Simulation summary

Compound & System & Method & Remark & Log10 of the equilibrium fractional coverage by the intact molecule, ignoring reactions (400 °C) \\
\hline
a-SiO2 slab with 4.1 surface OH per nm² & MoO2Cl2 adsorbed on a full inhibitor layer of acetic acid (bound by AcOH + OH* → C2H3O2* + H2O; 3.4 per nm²), 1.45 nm² cell, gas at 10 Pa & transition-state theory on HSE06-D3(BJ)//r2SCAN+rVV10 & not checked against measurements; one patch of a glass that a learned potential made; the slab has a lower form; with estimated vibrations & -7.9 \\